{"formula": "Ba3SrMg3", "sg": "Cmmm", "xc": "r2SCAN", "worst-axis ρ0λ [×10⁻¹⁶ Ω m²]": 42.7}
{"formula": "CaCoB14", "sg": "Imma", "xc": "r2SCAN", "3d orbital population per Co atom (occupied states)": 7.6, "occupied Co 3d band centre relative to the VBM [eV]": -2.66, "2p orbital population per B atom (occupied states)": 2.5, "occupied B 2p band centre relative to the VBM [eV]": -5.69}